First-principles data

According to HSE06-D3(BJ)//r2SCAN+rVV10, the reaction O-H* + InMe3 → O-InMe2* + CH4 (first ligand exchange) on α-quartz SiO2(0001) with 9.7 geminal silanol groups per nm² (1.44 nm² cell) (remark: not checked against measurements) has a precursor-state adsorption energy before reaction (negative = bound) of -0.73 eV, a reaction energy with both reactants and products at infinite separation of -1.95 eV, a reaction energy to the adsorbed product state, referenced to the separated reactants, before desorption of -2.12 eV and a desorption energy E_des (gaseous product) of 0.17 eV.
At the r2SCAN+rVV10 level, the etch step (*Ge)3GeBr + NH3(g) → (*Ge)3Ge(NH2) + HBr(g) (NH3 replacing Br) on Ge(111), with one Br on each top Ge atom (1.25 nm² cell) (remark: not checked against measurements) shows an adsorption energy of the unreacted molecule (negative = exothermic) of -0.16 eV.